First-principles data

## tetragonal Br4InTl3 in I4/mmm
HSE06 results
calculated smallest direct band-gap energy E_g,dir: 1.98 eV
calculated E_gap with SO coupling: 1.76 eV
calculated smallest same-k valence-to-conduction gap with SOC: 1.76 eV

## LiTlCoF6 in P42nm
HSE06 results
calculated smallest direct band-gap energy E_g,dir: 2.64 eV
calculated E_gap with SO coupling: 2.65 eV

## monoclinic Na2PuS4Sc in P2/m
HSE06 results
calculated smallest direct band-gap energy E_g,dir: 2.21 eV

## monoclinic CaCrNpO6 in C2/c
r2SCAN results
calculated smallest direct band-gap energy E_g,dir: 0.76 eV
calculated E_gap with SO coupling: 0.57 eV